First-principles data

Formula	Case	Theory	Remark	On-site force constant of Ir (softest direction) [eV/Å²]	On-site force constant of Ir (intermediate direction) [eV/Å²]	On-site force constant of Ir (stiffest direction) [eV/Å²]
Ge	substitutional Ir, charge state -1	DFT (r2SCAN)	rough, as its electronic state depends on the k-points	16.6	16.6	21.5